r2SCAN+rVV10 gives C4H13N3NiO6V2 (space group P-1) a Pugh ratio (K/G) of 1.89, a longitudinal elastic wave velocity (v$_l$) of 3.86 km s⁻¹, a transverse acoustic velocity of 2.15 km s⁻¹, a mean acoustic wave velocity of 2.39 km s⁻¹, a Debye temperature of 338 K and a minimum lattice thermal conductivity κ$_{min}$ of 1.0 W/mK.
r2SCAN meta-GGA predicts that AgGaSeS (space group Cc) has a Pugh ratio (K/G) of 3.26, a longitudinal elastic wave velocity (v$_l$) of 4.06 km s⁻¹, a transverse acoustic velocity of 1.90 km s⁻¹, a mean acoustic wave velocity of 2.13 km s⁻¹, a Debye temperature of 223 K and a minimum lattice thermal conductivity κ$_{min}$ of 0.54 W/mK.